Calculated properties

Task: estimate the r²SCAN result for Rh2 Si1 Zn1 in P4/mmm, tetragonal.
Answer: absorption of a small sphere in water (400 to 700 nm) 17 μm²/μm³ and absorption of a small sphere in water (700 to 1350 nm) 6.4 μm²/μm³

Q: What does r²SCAN give for Mo2Ni5Ir2 in P-1?
A: The absorption of a small sphere in water (400 to 700 nm) is 7.7 μm²/μm³ and the absorption of a small sphere in water (700 to 1350 nm) is 2.9 μm²/μm³.